First-principles data

PET-MAD-S 1.6 (machine-learned potential) predicts that a neutral Sr vacancy (site 3 of 3) in BaSr3Zn2 (C2/m) (36-atom cell, from the pure elements) has an E$_f$ of 1.1 eV.
PBEsol gives a neutral Ga-on-La antisite (8-fold site) in La3YGa4 (P4/mmm) (32-atom cell, from the pure elements) an E$_f$ of 0.9 eV.
MACE-MPA-0 (machine-learned potential) gives a neutral B vacancy (site 2 of 3) in URuB$_4$ (Cmmm) (24-atom simulation cell, with respect to the elemental phases) an E$_f$ of 2.1 eV.
PET-OMat-S (machine-learned potential) predicts that a neutral interstitial H atom in Sc$_6$PtCu$_5$ (Cmmm) (36-atom simulation cell, with respect to the elemental phases) has an E$_f$ of -0.4 eV.
HSE06+D3(BJ) gives a neutral S-on-Se antisite (site 5 of 6) in TaSn3S2Se6 (P3m1) (36-atom cell, from the pure elements) (remark: doubtful: it includes the strain energy of another functional's geometry) an E$_f$ of -0.3 eV.
PBEsol predicts that a neutral interstitial O atom in RbAgPtF$_6$ (P312) (27-atom simulation cell, with respect to the elemental phases) has an E$_f$ of 1.5 eV.
HSE06 gives a neutral Sn-on-Si antisite defect (4-fold site) in Sn$_3$GeSi$_2$N$_8$ (R3m) (28-atom simulation cell, with respect to the elemental phases) (remark: doubtful: it includes the strain energy of another functional's geometry) an E$_f$ of 2.1 eV.
PBEsol gives a neutral Se interstitial in Cd3Zn3S4Se2 (P1) (36-atom cell, from the pure elements) an E$_f$ of 1.7 eV.
r2SCAN predicts that a neutral interstitial H atom in Pd$_4$GeSe$_8$ (R-3m) (26-atom simulation cell, with respect to the elemental phases) has an E$_f$ of 0.4 eV.
SOGGA predicts that a neutral Mg-on-Ti antisite defect in SrMg$_2$Ti$_2$O$_7$ (Imm2) (24-atom simulation cell, with respect to the elemental phases) (remark: doubtful: it includes the strain energy of another functional's geometry) has an E$_f$ of 6.1 eV.
WC gives a neutral Al-on-Fe antisite in NaFeAlH6 (P312) (72-atom cell, from the pure elements) (remark: doubtful: it includes the strain energy of another functional's geometry) an E$_f$ of 1.2 eV.
PET-OMAD-S+D3(BJ) (machine-learned potential) predicts that a neutral Sb vacancy (site 3 of 3) in a sheet of BiSb$_3$SeTe$_5$ (20-atom simulation cell, with respect to the elemental phases) has an E$_f$ of 1.3 eV.
PET-OMat-S (machine-learned potential) predicts that a neutral interstitial Li atom in Hf$_2$ZrNb$_2$S$_{10}$ (P3m1) (45-atom simulation cell, with respect to the elemental phases) (remark: doubtful: it includes the strain energy of another functional's geometry) has an E$_f$ of -1.9 eV.
optB88-vdW predicts that a neutral Al-on-C antisite defect (next to 6 W) in NbWAlC (P-3m1) (32-atom simulation cell, with respect to the elemental phases) (remark: doubtful: it includes the strain energy of another functional's geometry) has an E$_f$ of 4.6 eV.
PBEsol predicts that a neutral Al vacancy (site 3 of 3) in ScAl$_2$N$_3$ (P-6m2) (48-atom simulation cell, with respect to the elemental phases) has an E$_f$ of 7.6 eV.
HSE06 predicts that a neutral Ni vacancy in TaNiGe (P-62m) (27-atom simulation cell, with respect to the elemental phases) (remark: doubtful: it includes the strain energy of another functional's geometry) has an E$_f$ of 1.5 eV.
r2SCAN predicts that a neutral K vacancy in KTiF$_2$Cl$_2$ (P4/mmm) (24-atom simulation cell, with respect to the elemental phases) (remark: doubtful: the cells may be in different spin or electronic states, so their differences needn't come from the stated change) has an E$_f$ of 2.8 eV.
r2SCAN+D3(BJ) gives a neutral F vacancy (site 3 of 3) in PdGaF$_6$ (P-1) (32-atom simulation cell, with respect to the elemental phases) an E$_f$ of 2.4 eV.
r2SCAN+D3(BJ) predicts that a neutral Sn-on-Hf antisite in HfSnSe2Te2 (P-3m1) (24-atom cell, from the pure elements) has an E$_f$ of 3.2 eV.
r2SCAN gives a neutral Yb vacancy in YbBi$_2$O$_4$Cl (P4/mmm) (32-atom simulation cell, with respect to the elemental phases) an E$_f$ of 12.6 eV.
PET-OMat-S+D3(BJ) (machine-learned potential) predicts that a neutral Zn vacancy (site 1 of 2) in BeHg3Zn2Te6 (Cm) (36-atom cell, from the pure elements) has an E$_f$ of 1.5 eV.
TM predicts that a neutral Sc vacancy in MgSc$_2$In (Pmmm) (32-atom simulation cell, with respect to the elemental phases) (remark: doubtful: it includes the strain energy of another functional's geometry) has an E$_f$ of 2.0 eV.
optB88-vdW predicts that a neutral W vacancy (next to 6 Se) in Ta$_2$W$_2$SSe$_7$ (P3m1) (48-atom simulation cell, with respect to the elemental phases) (remark: doubtful: it includes the strain energy of another functional's geometry) has an E$_f$ of 4.4 eV.
rev-vdW-DF2 predicts that a neutral Sn vacancy in PtPdSn$_4$ (P4/mmm) (24-atom simulation cell, with respect to the elemental phases) (remark: doubtful: it includes the strain energy of another functional's geometry) has an E$_f$ of 0.6 eV.